Calculated properties

| formula | symmetry | system | functional | remark | resonance frequency for phonon scattering [THz] |
|---|---|---|---|---|---|
| β-silicon carbide | - | silicon-site barium (BaSi), charge state +2, 4 unpaired electrons | r2SCAN + T-matrix | not checked against measurements; the defect's scattering is probably a little low; a weak resonance can come from the cell's size; leaves out scattering by the defect's spin or reorientation | 3.1 |
| MgO | Fm-3m | Ce on Mg's site, charge +2 | HSE06 (partly with r2SCAN force constants) + T-matrix | not checked against measurements; the defect's scattering is probably a little low; a weak resonance can come from the cell's size | 4.0 |
| zinc-blende indium arsenide | F-43m, No. 216 | indium-site scandium (ScIn), neutral charge state | HSE06 (partly with r2SCAN force constants) + T-matrix | not checked against measurements | 2.5 |
| zinc-blende gallium arsenide | - | gallium-site lead (PbGa), net charge +1 e | PBEsol (partly with r2SCAN force constants) + T-matrix | not checked against measurements; the defect's scattering is probably a little low; a weak resonance can come from the cell's size; from a small supercell, whose images affect the defect strongly | 1.4 |